DFT results

formula & symmetry & theory & remark & energy of mixing from Fr4HgP2 and Fr4HgAs2 in the R-3m structure [meV/atom] \\
\hline
Fr8Hg2As3P & Pm & GGA-PBEsol & doubtful: the cell isn't fully relaxed & 0.494 \\